Simulation summary

The reaction SiH2Cl2(g) → SiH2Cl* + Cl* (dissociative adsorption; SiH2Cl goes to the C atom and Cl to the Si atom) at the two atoms of one dimer (bare Si and bare C) on 2×1-reconstructed Si(001), otherwise H-terminated (2.36 nm² supercell) was studied in ωB97M-V//r2SCAN+rVV10 (remark: r2SCAN+rVV10 missed its lab check on barriers), where its activation energy from the adsorbed state equals 0.08 eV, its E_TS relative to separated reactants equals -0.46 eV, its barrier for the reverse reaction equals 2.07 eV and its ΔE‡_overall, largest rise from any state to a subsequent one equals 0.08 eV.